Simulation summary

| formula | symmetry | functional | remark | K_0 [GPa] |
|---|---|---|---|---|
| MgZn₂Se₃ | P3m1 | DFT (PBEsol) | - | 58 |
| TaVC | P3m1 | PET-OMat-S (machine-learned potential) | - | 221 |
| Pt2Co2GeSi3 | Pm | PET-OMat-S (machine-learned potential) | - | 171 |
| CuGaSSe | Pmm2 | DFT (PBEsol) | - | 78 |
| CsBaClBr₂ | P4/mmm | MACE-MPA-0+D3(BJ) (machine-learned potential) | - | 16 |
| Ni₂GeSi | Pmn2₁ | SevenNet-l3i5 (machine-learned potential) | - | 158 |
| Sc₃Y₂N₅ | Immm | DFT (PBEsol) | - | 192 |
| PbSn | F4̄3m | DFT (PBEsol) | - | 35 |
| 1T-HfSe2 | P-3m1 | optB88-vdW | - | 35 |
| La₂MoFeGe₂ | P4̄m2 | SevenNet-0 (machine-learned potential) | doubtful: it relaxed to a cell whose proportions differ from the given one's by over 8% | 61 |
| BaCaZr2O6 | Fm-3m | SevenNet-0 (machine-learned potential) | - | 156 |
| BaCaSn₂O₆ | P4/mmm | DFT (PBE) | - | 140 |
| Al₄P₃As | P4̄m2 | SevenNet-l3i5 (machine-learned potential) | - | 83 |
| Pb₂SiGe₃ | Cm | PET-OMat-S (machine-learned potential) | - | 46 |
| La₃YO₄Cl₄ | I4mm | MACE-MPA-0 (machine-learned potential) | - | 61 |
| Ge5C3 | P3m1 | PET-OMat-S (machine-learned potential) | - | 108 |
| In₂AlGaSe₆ | Cm | MACE-MPA-0+D3(BJ) (machine-learned potential) | - | 51 |
| La₆HgInC₂ | P4/mmm | SevenNet-0 (machine-learned potential) | - | 59 |
| CdSnBr4 | C2/m | DFT (LDA) | - | 22 |
| Na₄Cl₃Br | I4/mmm | MACE-MPA-0+D3(BJ) (machine-learned potential) | - | 24 |
| HfTaB2 | P4/mmm | DFT (PBEsol) | - | 224 |
| Li₂BiNbO₆ | R3̄ | DFT (PBE) | - | 119 |
| NaSr2SiI | P4mm | vdW-DF-C09 | - | 20 |
| Zn6SeS2Te3 | P31m | DFT (PBEsol) | - | 59 |